First-principles data

| Compound | Case | Functional | Remark | Result |
|---|---|---|---|---|
| Ga-Zn-O in the amorphous phase (Ga:Zn at. ratio 1:5) | Zn atom (neighbours O at 1.90, 1.92, 1.96 and 2.38 Å; nearest metal Zn at 2.58 Å; 2.24 Å from the defect) at an O vacancy (charge +2; the missing O was bonded to 4 Zn; nearest metals Zn at 1.6 Å, Zn at 1.9 Å, Zn at 2.2 Å, Zn at 2.5 Å and Zn at 3.1 Å) | LAK on r²SCAN geometries | such values missed their lab check; a learned potential made the glass; includes a lasting rearrangement of the glass | ⁶⁷Zn quadrupolar coupling constant C_Q 44.3 MHz; electric-field-gradient (EFG) asymmetry η 0.37 |
| In-Zn-O in the amorphous phase (In:Zn at. ratio 1:5) | Zn atom (bonded to 4 O; 2.52 Å from the defect) at interstitial H (charge -1; as H on metal; nearest metals Zn at 1.6 Å, Zn at 1.7 Å, Zn at 2.4 Å, Zn at 2.5 Å and In at 3.1 Å) | HSE06 on r²SCAN geometries | such values missed their lab check; a learned potential made the glass; usually not the lowest form at this charge | ⁶⁷Zn quadrupolar coupling constant C_Q 26.1 MHz |
| In-Zn-O in the amorphous phase (In:Zn at. ratio 1:2) | Zn atom (bonded to 4 O; 3.50 Å from the defect) at an O vacancy (charge +2; the missing O was bonded to 2 In and 2 Zn; nearest metals Zn at 2.2 Å, Zn at 2.7 Å, In at 2.8 Å, In at 3.0 Å and Zn at 3.1 Å) | HSE06 on r²SCAN geometries | such values missed their lab check; a learned potential made the glass | ⁶⁷Zn quadrupolar coupling constant C_Q 25.9 MHz |